Crystal & Space group & Theory & Result \\
\hline
orthorhombic MgCdSe2 & No. 33 & r2SCAN & density 4.44 g/cm³; energy above competing phases 2 meV/atom; cohesive energy 3.08 eV/atom \\
ZnFe5O8 & R3m & r2SCAN+U & density 5.21 g/cm³ \\